DFT results

crystal & symmetry & system & theory & result \\
\hline
monoclinic Ga$_2$InSr$_2$ & C2/m & (20$\bar{1}$)-oriented surface, top layer Sr, then SrGa & DFT (r2SCAN) & surface energy 0.52 J/m² \\
YPt2Si & Pnma & (010) surface, ending in Pt over Pt & DFT (r2SCAN) & work function 4.55 eV \\